formula	symmetry	functional	magnetic moment per atom [μB per atom]
Cu2As	P4/nmm	DFT (r2SCAN)	0.0
Cs2LiLuCl6	Fm-3m	r2SCAN+rVV10	0.0
CaBrCl	P4/nmm	DFT (r2SCAN)	0.0
SnNa3Sb2	Cmmm	r2SCAN+rVV10	0.0
KNa4C2N7	C2/m	DFT (r2SCAN)	0.0
ThTe	Fm-3m	r2SCAN+rVV10	0.0
NiCdO2	Fd-3m	r2SCAN+U	0.0
Zn4Pt4La3	Immm	DFT (r2SCAN)	0.0